LaZr<sub>2</sub>Ga<sub>2</sub>(100) surface (I4/mmm), 6.4 Å film; r2SCAN+SOC (remark: doubtful: it includes the strain energy of another functional's geometry); γ<sub>surf</sub>: 1.5 J m⁻²
USiSe(100) surface (I4/mmm), 3.9 Å film; DFT (PBEsol); work function φ: 4.7 eV
Ta<sub>4</sub>C<sub>2</sub>N(11-20) surface (R-3m), 6.2 Å film; BEEF-vdW (remark: doubtful: it includes the strain energy of another functional's geometry); γ<sub>surf</sub>: 3.2 J m⁻²
ScMn<sub>4</sub>Al<sub>8</sub> (I4/mmm), neutral aluminum vacancy (14-fold site), 26-atom cell; hybrid DFT (HSE06); density of states N(E) averaged over approximately E<sub>F</sub> ± 0.4 eV: 0.377 states/eV per atom; spin polarization near E<sub>F</sub>: -36.79 %; net spin magnetization integrated over the cell: 22.95 Bohr magnetons; largest atomic spin magnetic moment: 3.302 Bohr magnetons
Ba<sub>2</sub>NiCu (R3m); MACE-MPA-0 (machine-learned potential); second-order elastic constant C<sub>44</sub>: 2.33 GPa; ν (Hill average): 0.280; polycrystalline longitudinal elastic wave velocity v<sub>l</sub>: 2.038 km/s; transverse acoustic velocity v<sub>T</sub> in polycrystalline form: 1.126 km/s; Debye characteristic temperature from elastic data: 112.9 K
CaCoNiGe<sub>2</sub> (I-4m2), neutral germanium vacancy, 25-atom cell; HSEsol; density of states N(E) averaged over approximately E<sub>F</sub> ± 0.4 eV: 0.348 states/eV per atom; spin polarization near E<sub>F</sub>: 6.57 %; net spin magnetization integrated over the cell: 7.718 Bohr magnetons; largest atomic spin magnetic moment: 1.903 Bohr magnetons
full-Heusler TiNi<sub>2</sub>Sn; HSE03; density of states N(E) averaged over approximately E<sub>F</sub> ± 0.4 eV: 0.432 states/eV per atom
LiZrMn<sub>2</sub>Se<sub>6</sub> (P-3m1); MS0; density of states N(E) averaged over approximately E<sub>F</sub> ± 0.4 eV: 0.287 states/eV per atom; spin polarization near E<sub>F</sub>: 90.52 %; largest atomic spin magnetic moment: 3.699 Bohr magnetons
Ca<sub>2</sub>BeN<sub>2</sub>(100) surface (I4/mmm), 3.5 Å film; hybrid DFT (HSE06); ionization potential: 2.1 eV
ordered Mg<sub>0.25</sub>Cd<sub>0.75</sub>S<sub>0.25</sub>Te<sub>0.75</sub>(11-20) surface (R3m), 11.2 Å film; DFT-LDA (remark: doubtful: it includes the strain energy of another functional's geometry); γ<sub>surf</sub>: 0.4 J m⁻²
Ga<sub>3</sub>Al<sub>2</sub>BAs<sub>6</sub> (Cm); hybrid DFT (HSE06); volume: 21 Å³ per atom
Zr<sub>2</sub>Pd<sub>2</sub>InSb (I-42d); LAK (remark: doubtful: it includes the strain energy of another functional's geometry); enthalpy of formation: -0.7 eV/atom
IrRhAl<sub>2</sub> (Fm-3m); PBEsol+DMFT; maximum dynamically screened moment of a d shell in the paramagnetic state: 0.055 Bohr magnetons; maximum instantaneous local moment of a d shell: 1.130 Bohr magnetons; m*/m<sub>band</sub>: 1.056
In<sub>12</sub>GaSn<sub>3</sub> (P4/mmm), neutral indium vacancy (site 5 of 5), 32-atom cell, from the pure elements; DFT (PBEsol); ΔE<sub>f</sub>: 0.4 eV
Au4AgIn (P2/m); hybrid DFT (HSE06); density of states N(E) averaged over approximately E<sub>F</sub> ± 0.4 eV: 0.245 states/eV per atom
ordered In<sub>0.6</sub>Al<sub>0.4</sub>P<sub>0.6</sub>Sb<sub>0.4</sub>(010) surface (Cm), 8.4 Å film; PET-MAD-S 1.6 (machine-learned potential); γ<sub>surf</sub>: 0.6 J m⁻²
SrAu3Sn2 (C2/m), (110) surface, 9.2 Å film; PET-MAD-S 1.6 (machine-learned potential); γ<sub>surf</sub>: 0.7 J m⁻²
Cu<sub>3</sub>P<sub>2</sub>O<sub>8</sub> (R3), silicon substituting for phosphorus (site 2 of 2), 1 in 4; PET-OMat-S+D3(BJ) (machine-learned potential) (remark: not the ground state); ΔE<sub>sub</sub>: 0.6 eV
CoPt(10-10) surface (P-3m1), 4.6 Å film; DFT (PBEsol) (remark: doubtful: the cells may differ in a second way, such as a distortion that only some of them made, so their differences needn't come from the stated change); work function φ: 5.5 eV
SrAgIn (P-62m); DFT (r2SCAN); lattice parameter a: 7.955 Å; lattice parameter c: 4.463 Å; crystallographic density D<sub>x</sub>: 6.321 g/cm3; mean nearest-neighbour (NN) spacing: 3.085 Å; minimum distance between any two atoms: 2.941 Å
K4ThO4 (C2/m), neutral O interstitial, 27-atom cell; hybrid DFT (HSE06); computed ε(lowest unoccupied) − ε(highest occupied): 0.178 eV; net spin magnetization integrated over the cell: 2 Bohr magnetons; largest atomic spin magnetic moment: 0.943 Bohr magnetons
Ru<sub>2</sub>Co<sub>3</sub>Ni<sub>2</sub> (Cm); DFT (r2SCAN); density of states N(E) averaged over approximately E<sub>F</sub> ± 0.4 eV: 0.984 states/eV per atom; spin polarization near E<sub>F</sub>: -30.98 %; largest atomic spin magnetic moment: 2.087 Bohr magnetons
ordered InP<sub>0.5</sub>Sb<sub>0.5</sub>(010) surface (Cm), 10.9 Å film; hybrid DFT (HSE06); computed E<sub>g</sub>^dir: 1.425 eV
Cd<sub>3</sub>Zn<sub>3</sub>Se<sub>2</sub>Te<sub>4</sub> (P3m1), manganese substituting for zinc (site 2 of 3), 1 in 9; PET-OMat-S+D3(BJ) (machine-learned potential); ΔE<sub>sub</sub>: 0.5 eV
SrAg<sub>2</sub>Te<sub>2</sub> (I4/mmm), selenium substituting for tellurium, 1 in 18; hybrid DFT (HSE06); computed largest gap near E<sub>F</sub>: 1.236 eV; computed ε(lowest unoccupied) − ε(highest occupied): 1.236 eV
BiTeO4 (Cc), neutral Bi-on-Te antisite (6-fold site), 24-atom cell, from the pure elements; mBEEF (remark: doubtful: it includes the strain energy of another functional's geometry); ΔE<sub>f</sub>: 2.9 eV
CsCdAs(100) surface (P4/nmm), 13.8 Å film; DFT (PBEsol); ionization potential: 2.9 eV
Au<sub>3</sub>AgSn<sub>2</sub>(100) surface (Cmcm), 12.0 Å film; DFT (r2SCAN); mean nearest-neighbour (NN) spacing: 2.831 Å; film thickness measured between the outermost atomic centers: 10.25 Å; minimum distance between any two atoms: 2.802 Å
AgAlO<sub>2</sub>(110) surface (I-42d), 5.2 Å film; DFT (PBEsol); γ<sub>surf</sub>: 1.3 J m⁻²
MoCoNi<sub>2</sub> (I4/mmm); PET-OMat-S (machine-learned potential); Hill shear modulus: 106.2 GPa; E<sub>VRH</sub>: 275.5 GPa; second-order elastic constant C<sub>11</sub>: 324.1 GPa; second-order elastic constant C<sub>12</sub>: 207.3 GPa; second-order elastic constant C<sub>13</sub>: 161.8 GPa; second-order elastic constant C<sub>33</sub>: 333.7 GPa
Li<sub>4</sub>Cd<sub>4</sub>TiAg (P4/m); DFT (r2SCAN); volume: 18 Å³ per atom
PoSbBr (P3m1), 2D form, 2 layers; HSE06+D3(BJ) (remark: doubtful); ionization potential: 6.7 eV